DFT results

We ran r²SCAN+rVV10 on Ba6PSe2Br3 (space group C2/m) and found that its absorption cross section per unit volume of a small sphere in water from 400 to 700 nm is 5.7 μm²/μm³ and its absorption cross section per unit volume of a small sphere in water from 700 to 1350 nm is 28 μm²/μm³.
We ran r²SCAN on rhombohedral Mg₂Sc₃CrS₈ (space group R-3m, rhombohedral) and found that its 3d-projected electron count per Sc site in the occupied bands is 1.6, its 3d-projected electron count per Cr site in the occupied bands is 4.6, its band center ε_3d − E_VBM of occupied Cr states is -1.76 eV, its 3p-projected electron count per S site in the occupied bands is 5.0 and its band center ε_3p − E_VBM of occupied S states is -2.10 eV.
We ran r²SCAN on rhombohedral BaCuAl₂ (space group R3m, rhombohedral) and found that its imaginary part of the interband dielectric function at 3 eV is 11 and its imaginary part of the interband dielectric function at 5 eV is 5.4.
We ran r²SCAN on Sc3Ir2Ga9 (space group Immm) and found that its real part ε1 of the complex permittivity for 633 nm light is 9.6 and its imaginary part of the dielectric constant at a wavelength of 633 nm is 26.
When orthorhombic Ca₂Cu₃ (space group Cmce, orthorhombic) is calculated with r²SCAN, the mean net atomic charge of Ca from Bader analysis is 1.29 e and the mean net atomic charge of Cu from Bader analysis is -0.86 e.
We ran HSE on monoclinic Ba₂Cu₂HfS₅ (space group C2/m, monoclinic) and found that its calculated smallest direct band-gap energy Eg,dir is 1.33 eV, its calculated band gap with SOC is 1.07 eV and its calculated lowest direct energy gap with spin–orbit effects is 1.33 eV.
We ran r²SCAN+rVV10 on orthorhombic La₂ZnS₄ (space group Pnma, orthorhombic) and found that its effective mass of holes in the c direction is 1.2 m0, its mh* (∥ a) is 2.5 m0 and its hole effective mass along the b axis is 3.4 m0.
When tetragonal Sc₂TaMn₅B₂ (space group P4/mbm, tetragonal) is calculated with r²SCAN, the net spin moment is 0.97 μB/atom.
When monoclinic ordered TiSe₁.₅S₀.₅ (space group Pm, monoclinic) is calculated with r²SCAN+rVV10, the bulk elastic modulus is 37 GPa.
When monoclinic Cs₅NpS₆ (space group C2/m, monoclinic) is calculated with r²SCAN+rVV10, the density of states effective mass for electrons is 29 m0, the NC (300 K) is 3.9e+21 per cm³, the energy difference between the first and second conduction bands is 0.39 eV, the mh* is 4.2 m0, the m*_DOS,h is 8.7 m0 and the effective DOS Nv (T = 300 K) is 6.4e+20 per cm³.
When monoclinic Pb₃SBr₄ (space group P2₁/m, monoclinic) is calculated with r²SCAN+rVV10, the 6s-projected electron count per Pb site in the occupied bands is 2.0, the band center ε_6s − E_VBM of occupied Pb states is -6.87 eV, the 6p-projected electron count per Pb site in the occupied bands is 1.4, the 3p-projected electron count per S site in the occupied bands is 4.7, the band center ε_3p − E_VBM of occupied S states is -1.70 eV and the 4p-projected electron count per Br site in the occupied bands is 5.4.
We ran r²SCAN on hexagonal TiMoAs (space group P-62m, hexagonal) and found that its average volume per atom is 15.5 Å³ per atom.